Calculated properties

When GeSi2C2Sn (No. 156) is calculated with r2SCAN meta-GGA (remark: doubtful), the near-Fermi-level density of states (DOS, window half-width ≈ 0.4 eV) is 0.107 states/eV per atom.

When Se substituting for N (next to 5 Hf and 1 Zr) in Hf5ZrN6 (C2/m) (16.7% Se) is calculated with DFT (PBEsol), the near-Fermi-level density of states (DOS, window half-width ≈ 0.4 eV) is 0.340 states/eV per atom.

We ran optB88-vdW on a neutral Li-on-Ag antisite in Li3Ag (Fm-3m) (32-atom cell) and found that its near-Fermi-level density of states (DOS, window half-width ≈ 0.4 eV) is 0.362 states/eV per atom.

When neutral Co on the Ta site in half-Heusler TaCoSb (24 atoms per supercell) is calculated with DFT (PBE), the near-Fermi-level density of states (DOS, window half-width ≈ 0.4 eV) is 0.792 states/eV per atom, the near-EF spin polarization is -20.17 %, the net spin magnetic moment per cell is 1.341 μB and the largest on-site spin moment is 1.196 μB.

We ran r2SCAN meta-GGA on a neutral Ru vacancy in NbRu2Al (P4/mmm) (32-atom cell) and found that its near-Fermi-level density of states (DOS, window half-width ≈ 0.4 eV) is 0.307 states/eV per atom.

We ran DFT (PBE) on a substitutional Sr impurity at the Ca site in CaN2 (calcium diazenide) (No. 139) (1 of 8 replaced) and found that its near-Fermi-level density of states (DOS, window half-width ≈ 0.4 eV) is 0.457 states/eV per atom.

We ran r2SCAN+rVV10 on a substitutional O impurity at the N site in Zr2N (No. 136) (12.5% O-doped) and found that its near-Fermi-level density of states (DOS, window half-width ≈ 0.4 eV) is 0.452 states/eV per atom.

We ran r2SCAN meta-GGA on a neutral missing Si atom (site 2 of 5) in Ti8Si7Ge (No. 10) (32 atoms per supercell) and found that its near-Fermi-level density of states (DOS, window half-width ≈ 0.4 eV) is 0.614 states/eV per atom.

We ran r2SCAN meta-GGA on a substitutional Al impurity at the Ni site in PtNiSi2 (No. 31) (1 of 8 replaced) and found that its near-Fermi-level density of states (DOS, window half-width ≈ 0.4 eV) is 0.317 states/eV per atom.

We ran DFT (PBE) on ZrTaB2 (No. 166) and found that its near-Fermi-level density of states (DOS, window half-width ≈ 0.4 eV) is 0.346 states/eV per atom.

We ran r2SCAN meta-GGA on In substituting for Ga (site 3 of 3) in Y2CoGa8 (P4/mmm) (12.5% In) and found that its near-Fermi-level density of states (DOS, window half-width ≈ 0.4 eV) is 0.333 states/eV per atom.

When TaPbS2 (No. 194) is calculated with MS2 (remark: doubtful), the near-Fermi-level density of states (DOS, window half-width ≈ 0.4 eV) is 0.381 states/eV per atom.

When a substitutional Cd impurity at the Ge site in Ni2Ge (dinickel germanide) (No. 194) (16.7% Cd-doped) is calculated with revPBE, the near-Fermi-level density of states (DOS, window half-width ≈ 0.4 eV) is 0.622 states/eV per atom.

We ran DFT (PBEsol) on a neutral Pb vacancy in PdPb2 (I4/mcm) (24-atom cell) and found that its near-Fermi-level density of states (DOS, window half-width ≈ 0.4 eV) is 0.475 states/eV per atom.

When a neutral missing Mg atom in cubic Laves phase MgZn2 (24 atoms per supercell) is calculated with PBE+D3(BJ), the near-Fermi-level density of states (DOS, window half-width ≈ 0.4 eV) is 0.267 states/eV per atom.

When a substitutional Pt dopant in Pd (palladium) (1 of 27 replaced) is calculated with DFT (PBEsol) (remark: doubtful), the near-Fermi-level density of states (DOS, window half-width ≈ 0.4 eV) is 1.575 states/eV per atom.